Simulation summary

AgAlTiSe<sub>4</sub> [I-4] by DFT-PBEsol (remark: doubtful) → reciprocal of the direction-averaged inverse hole effective mass 1.075 m_0